Computed values

PdF3 [R-3c, no. 167], +3.6% [1-100]/[11-20] shear strain; PBEsol; density of states within about 0.2 eV of the Fermi level: 0.699 states/eV per atom; energy relative to the unstrained cell: 0.830 meV/atom; shear stress: 0.567 GPa
Al3BN2As2 [P3m1, no. 156]; r²SCAN+SOC; density of states within about 0.2 eV of the Fermi level: 0.062 states/eV per atom
BaLaZn2Si2 [P-3m1, no. 164], under biaxial strain of -1% in the (0001) plane; PBEsol; density of states within about 0.2 eV of the Fermi level: 0.630 states/eV per atom; energy relative to the unstrained cell: 2.250 meV/atom; mean in-plane stress, positive in tension: -1.555 GPa
Ti2CSn [R-3m, no. 166]; LDA; density of states within about 0.2 eV of the Fermi level: 0.610 states/eV per atom; mean Fermi velocity: 3.779 10⁵ m/s
Hf3TaCN3 [P4/mmm, no. 123]; r²SCAN+D3(BJ)-ATM+SOC; density of states within about 0.2 eV of the Fermi level: 0.294 states/eV per atom
TaNi6Cd [P4/mmm, no. 123]; r2SCAN; density of states within about 0.2 eV of the Fermi level: 0.844 states/eV per atom
Sn2VS3Se3 [P3m1, no. 156], at 1 GPa; r²SCAN+rVV10; density of states within about 0.2 eV of the Fermi level: 0.254 states/eV per atom; spin polarisation near the Fermi level: 75.28 %; largest spin moment on one atom: 1.424 μB
ordered Sn0.25Si0.75 [P2/m, no. 10], lattice parameters set to GeSi3 values; optB88-vdW; density of states within about 0.2 eV of the Fermi level: 0.059 states/eV per atom
TaPt2 [Cmcm], +1.5% shear strain between [001] and [100]; SG4; density of states within about 0.2 eV of the Fermi level: 0.447 states/eV per atom; energy relative to the unstrained cell: 1.253 meV/atom; shear stress: 1.704 GPa
CuNiSn [P4/nmm, no. 129]; r2SCAN; density of states within about 0.2 eV of the Fermi level: 0.554 states/eV per atom; Drude plasma energy (mean over directions): 6.431 eV; Drude plasma energy (in the basal plane): 6.136 eV; Drude plasma energy (along c): 6.986 eV; resistivity times mean free path, ρλ (mean over directions): 8.565 10⁻¹⁶ Ω m²; resistivity times mean free path, ρλ (in the basal plane): 9.146 10⁻¹⁶ Ω m²
Ge2C [I41/amd, no. 141]; PBEsol; density of states within about 0.2 eV of the Fermi level: 0.183 states/eV per atom
La3Ni2Au [P4/mmm], on the lattice of Y3Ni2Au; HISS; density of states within about 0.2 eV of the Fermi level: 0.617 states/eV per atom
Ta4Nb5 [P-3m1, no. 164]; HSE06; density of states within about 0.2 eV of the Fermi level: 1.156 states/eV per atom
ZrSb2 [P4/nmm, no. 129]; HISS; density of states within about 0.2 eV of the Fermi level: 0.329 states/eV per atom
orthorhombic PtGe; r2SCAN; density of states within about 0.2 eV of the Fermi level: 0.234 states/eV per atom
Fe4Al3 [I4/mmm, no. 139]; r2SCAN; density of states within about 0.2 eV of the Fermi level: 0.454 states/eV per atom; spin polarisation near the Fermi level: -22.05 %; largest spin moment on one atom: 2.653 μB